PBEsol predicts that the C(i)[0] defect in CaAg6In6 (No. 12) (periodic cell with 26 atoms) has a DOS near E_F (about ±0.4 eV) of 0.320 states/eV per atom.
r²SCAN predicts that the Y(Pt)[0] defect (next to 4 Mg and 8 Pt) in MgYPt6 (No. 123) (periodic cell with 32 atoms) has a DOS near E_F (about ±0.4 eV) of 0.589 states/eV per atom.
r²SCAN predicts that the Sr(Ca) defect in Ca2CoC (No. 122) (1 in every 12 substituted) has a DOS near E_F (about ±0.4 eV) of 0.588 states/eV per atom.
r²SCAN gives TaWMo4P6 (P1) a DOS near E_F (about ±0.4 eV) of 0.428 states/eV per atom.
MVS gives Sc2Ru4GaAl (No. 123) a DOS near E_F (about ±0.4 eV) of 0.952 states/eV per atom.
HISS predicts that La4Te7 (Cmm2) has a DOS near E_F (about ±0.4 eV) of 0.121 states/eV per atom.
PBEsol predicts that ZrTa2 (No. 194) has a DOS near E_F (about ±0.4 eV) of 1.343 states/eV per atom.
LDA gives the Mo(Ti) defect (site 2 of 2) in Ti3GaO (No. 63) (1 in every 18 substituted) a DOS near E_F (about ±0.4 eV) of 0.665 states/eV per atom.
HSE06 gives Na substituting for Ca (5-fold site) in Ca4Au2Ge (R-3m) (6.25% Na) a DOS near E_F (about ±0.4 eV) of 0.295 states/eV per atom.
r²SCAN gives the Ta(Ca) defect in Ca2Pd3Ga (No. 166) (6.25% Ta doping) a DOS near E_F (about ±0.4 eV) of 0.438 states/eV per atom.
PBEsol gives the Re(Pd) defect (site 1 of 2) in D022 NbPd3 (1 in every 27 substituted) a DOS near E_F (about ±0.4 eV) of 0.559 states/eV per atom.
HSE03 predicts that the Ni(W) defect (6-fold site) in W2As3 (No. 12) (1 in every 12 substituted) has a DOS near E_F (about ±0.4 eV) of 0.306 states/eV per atom.
r²SCAN predicts that Ba2MgAu4Ge3 (No. 115) has a DOS near E_F (about ±0.4 eV) of 0.415 states/eV per atom.
HSE06 predicts that the P(N) defect (next to 3 Nb and 3 Zr) in Zr2TaNb3N6 (No. 6) (1 in every 12 substituted) has a DOS near E_F (about ±0.4 eV) of 0.266 states/eV per atom.
OFR2 gives the Ag(Cu) defect in Hf3Cu2Zn3 (No. 189) (1 in every 6 substituted) a DOS near E_F (about ±0.4 eV) of 0.735 states/eV per atom.
HISS gives the S(Te) defect in 1T-palladium ditelluride (1 in every 36 substituted) a DOS near E_F (about ±0.4 eV) of 0.367 states/eV per atom.